First-principles data

rhombohedral Ta3V8Pt (R3m) was studied in r2SCAN, where its states at Fermi level with spin-orbit coupling equals 0.87 per eV per atom and its cohesive energy with spin-orbit coupling equals 5.58 eV/atom.
cubic Tb3Co4Sn13 (Pm-3n) was studied in r2SCAN, where its states at Fermi level with spin-orbit coupling equals 0.36 per eV per atom.
ScWFe4 (F-43m) was studied in r2SCAN, where its states at Fermi level with spin-orbit coupling equals 0.80 per eV per atom and its cohesive energy with spin-orbit coupling equals 4.93 eV/atom.
Within r2SCAN, hexagonal La6ZnSn2 (P-62m) is found to have a states at Fermi level with spin-orbit coupling of 0.73 per eV per atom.
Within r2SCAN, orthorhombic Pd3GaSn2 (Cmcm) is found to have a states at Fermi level with spin-orbit coupling of 0.35 per eV per atom.
Within r2SCAN, orthorhombic ZrNi2Pt (Cmcm) is found to have a states at Fermi level with spin-orbit coupling of 0.26 per eV per atom and a cohesive energy with spin-orbit coupling of 5.67 eV/atom.
tetragonal FeRh9Pt2 (P4/mmm) was studied in r2SCAN, where its states at Fermi level with spin-orbit coupling equals 1.21 per eV per atom and its cohesive energy with spin-orbit coupling equals 5.23 eV/atom.
monoclinic SrPt2GaSn (P2_1/m) was studied in r2SCAN, where its states at Fermi level with spin-orbit coupling equals 0.55 per eV per atom.
Within r2SCAN, orthorhombic FeCo14Ir (Amm2) is found to have a states at Fermi level with spin-orbit coupling of 0.66 per eV per atom and a cohesive energy with spin-orbit coupling of 4.72 eV/atom.
Within r2SCAN, orthorhombic Ca2Mg5Pt3 (Cmc2_1) is found to have a states at Fermi level with spin-orbit coupling of 0.41 per eV per atom and a cohesive energy with spin-orbit coupling of 3.52 eV/atom.
Within r2SCAN, rhombohedral Ag3Au2Zn8 (R-3m) is found to have a states at Fermi level with spin-orbit coupling of 0.25 per eV per atom.
Within r2SCAN, orthorhombic Sr2Pd3Sn5 (Ibam) is found to have a states at Fermi level with spin-orbit coupling of 0.34 per eV per atom.
orthorhombic Ca3Tl2Pb (Cmmm) was studied in r2SCAN, where its states at Fermi level with spin-orbit coupling equals 0.39 per eV per atom.
Within r2SCAN, orthorhombic ScTaC (Pmmn) is found to have a states at Fermi level with spin-orbit coupling of 0.30 per eV per atom and a cohesive energy with spin-orbit coupling of 7.02 eV/atom.
rhombohedral NaYbSe2 (R-3m) was studied in r2SCAN, where its states at Fermi level with spin-orbit coupling equals 0.83 per eV per atom.
Within r2SCAN, orthorhombic Sc2HfIr3 (Cmmm) is found to have a states at Fermi level with spin-orbit coupling of 0.29 per eV per atom and a cohesive energy with spin-orbit coupling of 6.61 eV/atom.
Within r2SCAN, Zr3Au2Ga4 (C2/m) is found to have a states at Fermi level with spin-orbit coupling of 0.44 per eV per atom.
Ca2La3Pt2 (C2/m) was studied in r2SCAN, where its states at Fermi level with spin-orbit coupling equals 0.68 per eV per atom and its cohesive energy with spin-orbit coupling equals 4.45 eV/atom.
Within r2SCAN+rVV10, rhombohedral Cs3Pa3ZrTe8 (R-3m) is found to have a states at Fermi level with spin-orbit coupling of 0.84 per eV per atom.
cubic V6GaSn (Pm-3) was studied in r2SCAN, where its states at Fermi level with spin-orbit coupling equals 0.83 per eV per atom.
monoclinic AuTe2Se (C2/m) was studied in r2SCAN+rVV10, where its states at Fermi level with spin-orbit coupling equals 0.49 per eV per atom.
Within r2SCAN+rVV10, monoclinic K3Pb2ZrS6 (C2/m) is found to have a states at Fermi level with spin-orbit coupling of 0.39 per eV per atom.
monoclinic Sc5Ir3 (C2/m) was studied in r2SCAN, where its states at Fermi level with spin-orbit coupling equals 0.66 per eV per atom and its cohesive energy with spin-orbit coupling equals 5.78 eV/atom.
orthorhombic AgCuPtO4 (Imma) was studied in r2SCAN+U, where its states at Fermi level with spin-orbit coupling equals 0.31 per eV per atom.